Task: estimate the GGA-PBEsol result for calcite-type ZnCO3 (uniaxial strain ∥ [1-100]: +1%).
Answer: calculated lowest direct bandgap 4.572 eV